thermal ALD of Ru on Ru(0001) from Ru(CH2CHCHCH2)(PhEt), then N2O, doses: 10 Pa for 2 s then 100 Pa for 10 s, with 5 s purges, PhEt: ethylbenzene by a mean-field microkinetic model on r²SCAN+rVV10//rev-vdW-DF2 (worse than guessing on published processes) (remark: this model missed its lab check; the precursor already loosens a ligand as it lands; the model has no sink for the precursor's carbon, so any that stays limits growth; self-limited growth, with solid C favoured) -> net Ru growth per cycle (300 °C) 0.24 atoms/nm²